Calculations on Fe on Ga's site next to Li on Ga's site in β-Ga2O3 (C2/m) (charge -2, spin 5/2, on the Ga site with 6 O at a mean 2.00 Å and the Ga site with 6 O at a mean 2.00 Å, about C1 symmetry) with HSE06 hybrid DFT yield a N↑ − N↓ summed over all Fe atoms of 4.28 electrons, a N↑ − N↓ summed over all Ga atoms of 0.04 electrons, a N↑ − N↓ summed over all Li atoms of 0.00 electrons and a N↑ − N↓ summed over all O atoms of 0.68 electrons.